Computed values

## orthorhombic Sr2YCu2AlO7 (Ima2)
r²SCAN+U results
size of the Al NMR quadrupolar coupling CQ: 10.7 MHz
maximum aluminum nuclear quadrupole resonance (NQR) frequency: 3.19 MHz

## tetragonal Ba4AlSb4 (P42/nmc)
r²SCAN+rVV10 results
size of the Al NMR quadrupolar coupling CQ: 1.03 MHz
maximum aluminum nuclear quadrupole resonance (NQR) frequency: 0.308 MHz
principal component of the electric field gradient at the antimony site: 14.7 ×10²¹ V/m²
ηQ(Sb): 0.41
size of the Sb NMR quadrupolar coupling CQ: 193 MHz
maximum antimony nuclear quadrupole resonance (NQR) frequency: 56.2 MHz

## trigonal Ba3Pd4Zn2In2 (P-3m1)
DFT (r2SCAN) results
size of the In NMR quadrupolar coupling CQ: 28.5 MHz
maximum indium nuclear quadrupole resonance (NQR) frequency: 4.75 MHz

## Ca2Pd2Pt (Immm)
DFT (r2SCAN) results
size of the Pd NMR quadrupolar coupling CQ: 183 MHz
maximum palladium nuclear quadrupole resonance (NQR) frequency: 53.9 MHz

## monoclinic Ba2VO3(PO4) (Cm)
DFT (r2SCAN) results
size of the V NMR quadrupolar coupling CQ: 4.01 MHz
maximum vanadium nuclear quadrupole resonance (NQR) frequency: 0.856 MHz
principal component of the electric field gradient at the phosphorus site: 4.86 ×10²¹ V/m²
ηQ(P): 0.10

## tetragonal Zr2Ru3Al (P4/mmm)
DFT (r2SCAN) results
size of the Al NMR quadrupolar coupling CQ: 4.21 MHz
maximum aluminum nuclear quadrupole resonance (NQR) frequency: 1.26 MHz

## tetragonal BaMnS2 (P4/nmm)
r²SCAN+rVV10 results
size of the Mn NMR quadrupolar coupling CQ: 0.987 MHz
maximum manganese nuclear quadrupole resonance (NQR) frequency: 0.269 MHz

## tetragonal Ca2CuAu3Zn4 (P-4m2)
DFT (r2SCAN) results
size of the Cu NMR quadrupolar coupling CQ: 7.88 MHz
maximum copper nuclear quadrupole resonance (NQR) frequency: 3.94 MHz

## trigonal KNiCoCl6 (P312)
r²SCAN+U+rVV10 results
size of the Ni NMR quadrupolar coupling CQ: 1.80 MHz
maximum nickel nuclear quadrupole resonance (NQR) frequency: 0.898 MHz
principal component of the electric field gradient at the cobalt site: -0.76 ×10²¹ V/m²
ηQ(Co): 0.00
size of the Co NMR quadrupolar coupling CQ: 7.74 MHz
maximum cobalt nuclear quadrupole resonance (NQR) frequency: 1.66 MHz

## monoclinic Ba2CaF8 (C2/m)
DFT (r2SCAN) results
size of the Ca NMR quadrupolar coupling CQ: 3.53 MHz
maximum calcium nuclear quadrupole resonance (NQR) frequency: 0.748 MHz

## C8H5FeNO2S (P21/m)
r²SCAN+rVV10 results
size of the S NMR quadrupolar coupling CQ: 35.8 MHz
maximum sulfur nuclear quadrupole resonance (NQR) frequency: 17.9 MHz

## orthorhombic MgCoIn2 (Imm2)
DFT (r2SCAN) results
size of the Co NMR quadrupolar coupling CQ: 63.7 MHz
maximum cobalt nuclear quadrupole resonance (NQR) frequency: 13.6 MHz

## tetragonal MoMn2Ni9 (P4/mmm)
DFT (r2SCAN) results
size of the Mn NMR quadrupolar coupling CQ: 1.08 MHz
maximum manganese nuclear quadrupole resonance (NQR) frequency: 0.323 MHz

## Pt8Ga2As (P4/mmm)
DFT (r2SCAN) results
size of the As NMR quadrupolar coupling CQ: 14.1 MHz
maximum arsenic nuclear quadrupole resonance (NQR) frequency: 7.04 MHz

## tetragonal CaNiGe2Si (I4mm)
DFT (r2SCAN) results
size of the Ni NMR quadrupolar coupling CQ: 7.46 MHz
maximum nickel nuclear quadrupole resonance (NQR) frequency: 3.73 MHz
principal component of the electric field gradient at the germanium site: 11.8 ×10²¹ V/m²
ηQ(Ge): 0.21
size of the Ge NMR quadrupolar coupling CQ: 55.9 MHz
maximum germanium nuclear quadrupole resonance (NQR) frequency: 9.28 MHz

## rhombohedral Sr3La3YTe8 (R-3m)
r²SCAN+rVV10 results
size of the La NMR quadrupolar coupling CQ: 5.84 MHz
maximum lanthanum nuclear quadrupole resonance (NQR) frequency: 1.17 MHz
principal component of the electric field gradient at the yttrium site: -0.35 ×10²¹ V/m²
ηQ(Y): 0.00

## tetragonal Ca2IrAuN (P4/mmm)
DFT (r2SCAN) results
size of the N NMR quadrupolar coupling CQ: 1.81 MHz
maximum nitrogen nuclear quadrupole resonance (NQR) frequency: 1.36 MHz

## rhombohedral NaGd2F7 (R-3m)
DFT (r2SCAN) results
size of the Gd NMR quadrupolar coupling CQ: 502 MHz
maximum gadolinium nuclear quadrupole resonance (NQR) frequency: 251 MHz

## trigonal Cs2ReF6 (P-3m1)
DFT (r2SCAN) results
size of the Re NMR quadrupolar coupling CQ: 258 MHz
maximum rhenium nuclear quadrupole resonance (NQR) frequency: 77.4 MHz
principal component of the electric field gradient at the fluorine site: 10.6 ×10²¹ V/m²
ηQ(F): 0.06

## trigonal Mg2In2SeS4 (P-3m1)
r²SCAN+rVV10 results
size of the In NMR quadrupolar coupling CQ: 206 MHz
maximum indium nuclear quadrupole resonance (NQR) frequency: 34.3 MHz
principal component of the electric field gradient at the selenium site: -0.47 ×10²¹ V/m²
ηQ(Se): 0.00

## orthorhombic BaRuN3 (Cmcm)
DFT (r2SCAN) results
size of the Ru NMR quadrupolar coupling CQ: 28.8 MHz
maximum ruthenium nuclear quadrupole resonance (NQR) frequency: 8.02 MHz

## monoclinic LiCaCoF6 (C2/c)
r²SCAN+U results
size of the Ca NMR quadrupolar coupling CQ: 1.18 MHz
maximum calcium nuclear quadrupole resonance (NQR) frequency: 0.250 MHz
principal component of the electric field gradient at the cobalt site: 24.1 ×10²¹ V/m²
ηQ(Co): 0.09
size of the Co NMR quadrupolar coupling CQ: 245 MHz
maximum cobalt nuclear quadrupole resonance (NQR) frequency: 52.4 MHz

## Dy3NiGaSe7 (P63)
DFT (r2SCAN) results
size of the Ga NMR quadrupolar coupling CQ: 2.79 MHz
maximum gallium nuclear quadrupole resonance (NQR) frequency: 1.39 MHz

## rhombohedral ZrTi2Co9 (R-3m)
DFT (r2SCAN) results
size of the Ti NMR quadrupolar coupling CQ: 8.32 MHz
maximum titanium nuclear quadrupole resonance (NQR) frequency: 1.78 MHz

## SrU2S6 (P-31m)
r²SCAN+rVV10 results
size of the S NMR quadrupolar coupling CQ: 0.729 MHz
maximum sulfur nuclear quadrupole resonance (NQR) frequency: 0.369 MHz

## orthorhombic BiSbSe3
r²SCAN+rVV10 results
size of the Sb NMR quadrupolar coupling CQ: 251 MHz
maximum antimony nuclear quadrupole resonance (NQR) frequency: 75.2 MHz

## monoclinic Ba4Bi2As (C2/m)
r²SCAN+rVV10 results
size of the As NMR quadrupolar coupling CQ: 50.0 MHz
maximum arsenic nuclear quadrupole resonance (NQR) frequency: 25.0 MHz

## MgCrTi(PO4)3 (R3c)
r²SCAN+U results
size of the Cr NMR quadrupolar coupling CQ: 2.26 MHz
maximum chromium nuclear quadrupole resonance (NQR) frequency: 1.13 MHz
principal component of the electric field gradient at the titanium site: 0.38 ×10²¹ V/m²
ηQ(Ti): 0.00
size of the Ti NMR quadrupolar coupling CQ: 2.29 MHz
maximum titanium nuclear quadrupole resonance (NQR) frequency: 0.492 MHz

## tetragonal Sc2MnSi2 (P4/mbm)
DFT (r2SCAN) results
size of the Mn NMR quadrupolar coupling CQ: 34.4 MHz
maximum manganese nuclear quadrupole resonance (NQR) frequency: 10.3 MHz
principal component of the electric field gradient at the silicon site: -2.45 ×10²¹ V/m²
ηQ(Si): 1

## monoclinic RbKMnCl4 (P21/m)
r²SCAN+U+rVV10 results
size of the K NMR quadrupolar coupling CQ: 1.59 MHz
maximum potassium nuclear quadrupole resonance (NQR) frequency: 0.850 MHz
principal component of the electric field gradient at the manganese site: 1.45 ×10²¹ V/m²
ηQ(Mn): 0.41
size of the Mn NMR quadrupolar coupling CQ: 11.5 MHz
maximum manganese nuclear quadrupole resonance (NQR) frequency: 3.36 MHz

## BaZrO3 (Imma)
DFT (r2SCAN) results
size of the Zr NMR quadrupolar coupling CQ: 0.135 MHz
maximum zirconium nuclear quadrupole resonance (NQR) frequency: 0.038 MHz

## MgPdIn4 (Cmcm)
DFT (r2SCAN) results
size of the Pd NMR quadrupolar coupling CQ: 26.1 MHz
maximum palladium nuclear quadrupole resonance (NQR) frequency: 7.53 MHz